Computed values

| formula | space group | system | theory | remark | change in net spin moment caused by a single vacancy [Bohr magnetons] |
|---|---|---|---|---|---|
| orthorhombic SnVO₄ | Cmmm | v_{V} (q = 0) | r²SCAN+U | - | -5 |
| Hf2ZrN4 | C2/m | neutral N vacancy | r2SCAN meta-GGA | - | 0.00 |
| monoclinic La₃BiS₆ | P2₁/m | V_{Bi} (q = 0) | r2SCAN meta-GGA | - | 1 |
| cubic Zn₂Ti₃O₈ | P4₃32 | V_{O} (q = 0) | r2SCAN meta-GGA | - | 0.00 |
| BaDy2MnO5 | Pnma | neutral O vacancy | r²SCAN+U | 4f moments left out | 0.00 |
| monoclinic Sc₅HfN₅ | C2/m | V_{N} (q = 0) | r2SCAN meta-GGA | - | 0.00 |
| rhombohedral Zn₂ScSbO₆ | R3 | V_{O} (q = 0) | r2SCAN meta-GGA | - | 0.00 |
| stannite Cu2CdGeSe4 | I-42m | neutral Cu vacancy | r2SCAN meta-GGA | - | 0.00 |
| stannite Cu2CdSiTe4 | I-42m | neutral Te vacancy | r2SCAN meta-GGA | - | 0.00 |
| orthorhombic ZrNiAu | Pnma | V_{Zr} (q = 0) | r2SCAN meta-GGA | - | 0.00 |
| hexagonal Cs₂TiGe₃O₉ | P6₃/m | V_{O} (q = 0) | r2SCAN meta-GGA | - | 0.00 |
| low-temperature tetragonal La₂CoO₄ | - | V_{O} (q = 0) | r²SCAN+U | - | 0.00 |
| monoclinic Sr₂PdAl₃ | Cm | V_{Pd} (q = 0) | r2SCAN meta-GGA | - | 0.00 |
| tetragonal NaCuTe₂ | P4/nmm | V_{Cu} (q = 0) | r²SCAN+rVV10 | - | 0.00 |
| Ba2Zr3S8 | C2/m | neutral S vacancy | r2SCAN meta-GGA | - | 1.86 |
| tetragonal ordered Mg₀.₅Hg₀.₅Se | I4̄2d | V_{Se} (q = 0) | r²SCAN+rVV10 | - | 0.00 |
| Sr2NiTeO6 | P-1 | neutral O vacancy | r2SCAN meta-GGA | - | 0.00 |
| tetragonal Ca₂AgGa₇ | P4̄m2 | V_{Ga} (q = 0) | r2SCAN meta-GGA | - | 0.00 |
| orthorhombic Na₂Pd₃O₄ | Immm | V_{O} (q = 0) | r2SCAN meta-GGA | - | 0.00 |
| SrGaP | Pnma | neutral Ga vacancy | r2SCAN meta-GGA | - | 0.00 |
| Fe2GeO5 | P-1 | neutral O vacancy | r2SCAN meta-GGA | - | 0.62 |
| orthorhombic Ca(VO)₂(PO₄)₂ | Fdd2 | v_{V} (q = 0) | r²SCAN+U | - | -5 |
| orthorhombic calcium metatantalate | - | V_{Ta} (q = 0) | r2SCAN meta-GGA | - | 1 |
| orthorhombic Mn₃ClF₅ | Cmmm | V_{Mn} (q = 0) | r²SCAN+U | - | 5 |